Computed values

We ran rev-vdW-DF2 on the reaction SiH3CH3* → SiH2CH3* + H* on Si-terminated C54-TiSi2(111) precovered with 10.3 CH3 per nm² (1.36 nm² cell) (remark: the layer has a lower arrangement that the search missed; the barrier may be too high, as the path starts above the reactants' lowest state; the surface itself rearranges; counts from the reactant's rearranged layer; may include a further rebuilding of the surface) and found that its transition-state Si–H bond length for the bond being broken is 1.74 Å, its absolute value of the transition-state imaginary frequency, frozen slab is 162 cm-1, its q_ads(TS), net Bader charge is -0.28 e and its ZPE correction to Ea,fwd is -0.02 eV.

We ran rev-vdW-DF2 on the decomposition of Si₂H₆* to SiH₃SiH₂* + H* over Co/Si-terminated CoSi(100) in the presence of preadsorbed atomic chlorine (8.5 atoms/nm²) (1.17 nm² cell) (remark: the layer rearranges into a higher form than its reference, and a lower one may exist) and found that its transition-state Si–H bond length for the bond being broken is 2.09 Å, its absolute value of the transition-state imaginary frequency, frozen slab is 508 cm-1, its q_ads(TS), net Bader charge is 0.08 e and its ZPE correction to Ea,fwd is -0.05 eV.

We ran rev-vdW-DF2 on the reaction SiH3CH3* → SiH2CH3* + H* on Si-terminated TaSi2(10-12) precovered with 17.7 Ta per nm² (1.53 nm² cell) (remark: the layer has a lower arrangement that the search missed; further bonds break past the saddle) and found that its transition-state Si–H bond length for the bond being broken is 2.23 Å, its absolute value of the transition-state imaginary frequency, frozen slab is 182 cm-1, its q_ads(TS), net Bader charge is -1.13 e and its ZPE correction to Ea,fwd is -0.03 eV.

When the elementary step SiH₃N(CH₃)₂* → SiH₂N(CH₃)₂* + H* on the Ni/Si-terminated NiSi(111) surface precovered by 1.9 acac nm⁻² (1.54 nm² cell, acac: acetylacetonate) is calculated with rev-vdW-DF2 (remark: the saddle has no imaginary mode on a rigid slab), the transition-state Si–H bond length for the bond being broken is 1.97 Å, the q_ads(TS), net Bader charge is 0.03 e and the ZPE correction to Ea,fwd is -0.06 eV.

We ran rev-vdW-DF2 on H loss from Si₃H₈* to give SiH₃SiHSiH₃* and H* on the Si-terminated (101̄2) facet of NbSi₂ already carrying 9.1 Cl adatoms per nm² (1.53 nm² cell) (remark: the layer has a lower arrangement that the search missed; the barrier may be too high, as the path starts above the reactants' lowest state; the surface itself rearranges; the layer rearranges into a higher form than its reference, and a lower one may exist; the search may have missed a lower arrangement of the layer; may include a further rebuilding of the surface) and found that its transition-state Si–H bond length for the bond being broken is 1.93 Å, its absolute value of the transition-state imaginary frequency, frozen slab is 905 cm-1, its q_ads(TS), net Bader charge is -0.26 e and its ZPE correction to Ea,fwd is -0.06 eV.

When SiH₃N(CH₃)₂(ads) → SiH₂N(CH₃)₂(ads) + H(ads) on Si-terminated PtSi(011), axes b < a < c, at an Cl precoverage of 6.3 nm⁻² (1.58 nm² cell) is calculated with rev-vdW-DF2, the transition-state Si–H bond length for the bond being broken is 2.17 Å, the absolute value of the transition-state imaginary frequency, frozen slab is 259 cm-1, the q_ads(TS), net Bader charge is 0.39 e and the ZPE correction to Ea,fwd is 0.01 eV.